Within r2SCAN meta-GGA, Bi2WO6 (Pca21) is found to have a mean electron effective mass of 1.70 m_e.
Within r2SCAN meta-GGA, Sn2GaRh5 (Pbam, no. 55) is found to have an interband ε2 (0.5 eV) of 62, an interband ε2 (0.75 eV) of 44, an interband ε2 (1 eV) of 40, an interband ε2 (1.25 eV) of 38, an interband ε2 (1.5 eV) of 35 and an interband ε2 (2 eV) of 26.
V4WCr3 (Pmmm) was studied in r2SCAN meta-GGA, where its nearest neighbours (V–Cr) equals 2.51 Å and its nearest neighbours (V–W) equals 2.57 Å.
V2TiMnO6 (P1, no. 1) was studied in r²SCAN+U, where its quadrupole coupling size (Ti) equals 16.4 MHz and its highest NQR line (Ti) equals 3.51 MHz.